Q: What does r²SCAN give for wz-AlN:Ca,Hf with 8.33% Ca and 8.33% Hf as percentages of all cation sites (stress-free, one quasi-random Al40Ca4Hf4N48 cell, single domain) (remark: not checked against measurements)?
A: The elastic modulus C11 is 330 GPa, the elastic modulus C12 is 136 GPa, the elastic modulus C13 is 115 GPa, the elastic modulus C33 is 290 GPa and the elastic modulus C44 is 101 GPa.

Task: estimate the r²SCAN result for strontium-doped HfO2 in the polar Pca2_1 phase, Sr on 3.12% of cation sites with compensating V_O on 1.56% of O sites ((001) film at 0% biaxial strain, one quasi-random Hf31SrO63 cell, single domain, axis 1 the long one and 3 along the polarization as counted from fluorite) (remark: not checked against measurements).
Answer: elastic modulus C11 368 GPa, elastic modulus C22 389 GPa, elastic modulus C33 389 GPa, elastic modulus C23 126 GPa, elastic modulus C13 108 GPa and elastic modulus C12 139 GPa

Q: What does r²SCAN give for wurtzite AlN with 16.7% Lu on the cation sublattice ((0001) film at -3% biaxial strain, one quasi-random Al40Lu8N48 cell, single domain) (remark: not checked against measurements)?
A: The elastic modulus C11 is 372 GPa, the elastic modulus C12 is 170 GPa, the elastic modulus C13 is 127 GPa, the elastic modulus C33 is 363 GPa and the elastic modulus C44 is 85 GPa.

Q: What does GGA-PBEsol give for polar orthorhombic (Pca21) Hf0.5Zr0.5O2 with Ti on 6.25% of the cation sites ((111) film at -1% biaxial strain, one quasi-random Hf15Zr15Ti2O64 cell, single domain, axis 1 the long one and 3 along the polarization as counted from fluorite) (remark: not checked against measurements)?
A: The elastic modulus C11 is 386 GPa, the elastic modulus C22 is 388 GPa, the elastic modulus C33 is 373 GPa, the elastic modulus C23 is 128 GPa, the elastic modulus C13 is 117 GPa and the elastic modulus C12 is 154 GPa.

Task: estimate the GGA-PBEsol result for wurtzite GaN with 25% Gd on the cation sublattice (stress-free, one quasi-random Ga36Gd12N48 cell, single domain) (remark: not checked against measurements).
Answer: elastic modulus C11 242 GPa, elastic modulus C12 121 GPa, elastic modulus C13 110 GPa, elastic modulus C33 239 GPa and elastic modulus C44 63 GPa

Q: What does GGA-PBEsol give for wurtzite ZnO ((0001) film at 0% biaxial strain, single domain) (remark: not checked against measurements)?
A: The elastic modulus C11 is 203 GPa, the elastic modulus C12 is 124 GPa, the elastic modulus C13 is 110 GPa, the elastic modulus C33 is 217 GPa and the elastic modulus C44 is 36 GPa.

Q: What does LDA give for polar orthorhombic (Pca21) ZrO2 ((011) film at +2% biaxial strain, single domain, axis 1 the long one and 3 along the polarization as counted from fluorite) (remark: not checked against measurements)?
A: The elastic modulus C11 is 331 GPa, the elastic modulus C22 is 361 GPa, the elastic modulus C33 is 357 GPa, the elastic modulus C23 is 116 GPa, the elastic modulus C13 is 97 GPa and the elastic modulus C12 is 127 GPa.

Q: What does r²SCAN+rVV10 give for wz-AlN:Be,Si with 25% Be and 25% Si as percentages of all cation sites (stress-free, one quasi-random Al24Be12Si12N48 cell, single domain) (remark: not checked against measurements)?
A: The elastic modulus C11 is 413 GPa, the elastic modulus C12 is 125 GPa, the elastic modulus C13 is 101 GPa, the elastic modulus C33 is 414 GPa and the elastic modulus C44 is 130 GPa.

Task: estimate the LDA result for iron-doped HfO2 in the polar Pca2_1 phase, Fe on 6.25% of cation sites with compensating V_O on 1.56% of O sites (stress-free, one quasi-random Hf30Fe2O63 cell, single domain, axis 1 the long one and 3 along the polarization as counted from fluorite) (remark: not checked against measurements).
Answer: elastic modulus C11 381 GPa, elastic modulus C22 391 GPa, elastic modulus C33 389 GPa, elastic modulus C23 131 GPa, elastic modulus C13 117 GPa and elastic modulus C12 149 GPa

Q: What does r²SCAN give for wurtzite AlN with Zn on 16.7% of the cation sites and Hf on 16.7% of the cation sites ((0001) film at +1% biaxial strain, one quasi-random Al32Zn8Hf8N48 cell, single domain) (remark: not checked against measurements)?
A: The elastic modulus C11 is 309 GPa, the elastic modulus C12 is 131 GPa, the elastic modulus C13 is 119 GPa, the elastic modulus C33 is 242 GPa and the elastic modulus C44 is 100 GPa.

Q: What does r²SCAN give for wurtzite-phase Al0.75Sc0.25N in which arsenic occupies 8.33% of the anion positions (stress-free, one quasi-random Al36Sc12N44As4 cell, single domain) (remark: not checked against measurements)?
A: The elastic modulus C11 is 305 GPa, the elastic modulus C12 is 142 GPa, the elastic modulus C13 is 107 GPa, the elastic modulus C33 is 246 GPa and the elastic modulus C44 is 95 GPa.

Q: What does GGA-PBEsol give for polar orthorhombic (Pca21) ZrO2 with N on 3.12% of the anion sites and F on 3.12% of the anion sites (stress-free, Zr32O60N2F2 cell, single domain, axis 1 the long one and 3 along the polarization as counted from fluorite) (remark: not checked against measurements)?
A: The elastic modulus C11 is 367 GPa, the elastic modulus C22 is 374 GPa, the elastic modulus C33 is 373 GPa, the elastic modulus C23 is 129 GPa, the elastic modulus C13 is 113 GPa and the elastic modulus C12 is 146 GPa.